First-principles data

Crystal, Symmetry, Theory, Formation enthalpy [eV/atom]
CoFeNiSi6, "Imm2, orthorhombic", SevenNet-l3i5 (machine-learned potential), -0.47